Computed values

bare wurtzite ZnO(10-10), surface Zn atom (bonded to 3 O, and to O of the adsorbate; 0.1 Å above the adsorbate-free surface's top heavy atom) beside reacted MoO2Cl2 (split into ClMoO2 (on O and Zn) and Cl (on Zn)), coverage 0.75 per nm² by PBEsol ΔSCF on r²SCAN+rVV10 geometries (remark: its lab check passed, but had no case like this; its calibration, in a metal, may not carry over; other products may be lower) → core-level Zn 2p3/2 binding energy (from the vacuum level of the adsorbate-free surface, calibrated to one measured line) 1026.43 eV
bare TiN(100), Zn atom (bonded to Ti of the surface) of the adsorbed product of the step ZnEt* → Zn* + Et* (earlier: ZnEt2 dissociates at its bond to Et), coverage 0.86 per nm² by PBEsol ΔSCF on r²SCAN+rVV10 geometries (remark: its lab check passed, but had no case like this; its calibration, in a metal, may not carry over; the product may have lower forms) → core-level Zn 2p3/2 binding energy (from the Fermi level, calibrated to one measured line) 1022.34 eV
hydroxylated (-111) surface of monoclinic HfO2 with 2.3 terminal and 2.3 bridging OH groups per nm², Zn atom (bonded to 2 O of the surface) of the adsorbed product of the step O-H* + O-ZnEt* → (O)2Zn* + C2H6 (earlier: ZnEt2 binds at O-H and loses Et as C2H6), coverage 0.76 per nm² by PBEsol ΔSCF on r²SCAN+rVV10 geometries (remark: its lab check passed, but had no case like this; its calibration, in a metal, may not carry over; the product may have lower forms) → core-level Zn 2p3/2 binding energy (from the vacuum level of the adsorbate-free surface, calibrated to one measured line) 1027.85 eV
OH/H-terminated Ge(100)-(2×1) (one of each per dimer, all OH on the same side of the dimer row), Zn atom (in C2H5Zn; bonded to C, and to 2 O of the surface) of the adsorbed product of the step O-H* + ZnEt2 → O-ZnEt* + C2H6, coverage 0.78 per nm² by PBEsol ΔSCF on r²SCAN+rVV10 geometries (remark: its lab check passed, but had no case like this; its calibration, in a metal, may not carry over; the product may have lower forms) → core-level Zn 2p3/2 binding energy (from the vacuum level of the adsorbate-free surface, calibrated to one measured line) 1026.55 eV